| Compound | Space group | System | expt. | Theory | Remark | Result |
|---|---|---|---|---|---|---|
| Co2 Si1 | No. 194 | - | Co2 Si1 (Pnma): formation enthalpy = -27.6 kcal/mol (298 K, listed as formation energy) | SCAN | doubtful: it includes the strain energy of another functional's geometry | ΔH<sub>f</sub> -0.29 eV per atom |
| Co1 Ni2 Pd1 Si4 | No. 6 | - | - | MS-B86bl | - | electronic density of states near the Fermi level (within about 0.2 eV) 0.247 states/eV per atom |
| Ge1 Hf1 Ir1 Mn1 | No. 216 | - | - | DFT (r2SCAN) | - | mass density 14.15 g/cc; mean NN distance 2.668 Å; a 6.161 Å; average distance from the Hf site to its 8 nearest neighbors 2.668 Å |
| S3 Sn1 Th1 | No. 11 | - | - | DD-RSH-CAM | - | calculated E<sub>g</sub>^dir 1.618 eV |
| Ge6Se5Te | C2/m | - | - | BEEF-vdW | - | calculated E<sub>g</sub>^dir 0.291 eV |
| CuAl2-type FeGe<sub>2</sub> | - | strained +3% in shear between [110] and [001] | - | DFT (r2SCAN) | - | total magnetic moment per atom 0.56 μB/atom |
| C1 Ca4 Fe4 N3 P4 | No. 107 | - | - | SevenNet-l3i5 (machine-learned potential) | - | atomic volume 14.0 Å³/atom |
| ordered In<sub>0.4</sub>Ga<sub>0.6</sub>P | No. 8 | ε = +2.4% along [010], all other strain components zero | - | DFT (r2SCAN) | - | directional harmonic mean hole mass ⟨1/m<sub>h</sub>*⟩⁻¹ 0.231 m_e; elastic strain energy 5.558 meV atom⁻¹; applied uniaxial stress (σ > 0 for tension) 3.344 GPa |
| O1 Pb1 Ti3 | No. 221 | - | - | MS-B86bl | - | electronic density of states near the Fermi level (within about 0.2 eV) 0.765 states/eV per atom; spin polarization ratio near the Fermi energy -5.87 %; largest atomic spin magnetic moment 0.952 μB |
| ordered ScTe<sub>0.75</sub>Se<sub>0.25</sub> | No. 225 | - | - | PET-MAD-S 1.6 (machine-learned potential) | doubtful | ΔH<sub>f</sub> -1.39 eV per atom |
| PbCrF6 | Fm-3m | - | - | DFT (LDA) | - | total magnetic moment per atom 0.25 μB/atom |
| C1 Se2 | No. 136 | - | - | r²SCAN+rVV10 | - | atomic volume 29.9 Å³/atom |
| lithium niobate-type ZnGeO<sub>3</sub> | - | -0.8% isotropic strain within the (11-20) plane | - | HSE06+BSE | - | R(589 nm) 12.17 %; 589 nm refractive index 2.072 |
| Mo3 Ti4 | No. 139 | - | - | DFT (r2SCAN) | - | calculated bandgap 0.00 eV |
| Se1 Te2 Ti3 | No. 155 | constrained to the Zr<sub>3</sub>Te<sub>2</sub>Se lattice | - | DFT-PBEsol | - | B<sub>0</sub> 52 GPa |
| half-Heusler TiPdGe | - | - | - | SCAN | - | directional harmonic mean hole mass ⟨1/m<sub>h</sub>*⟩⁻¹ 0.773 m_e |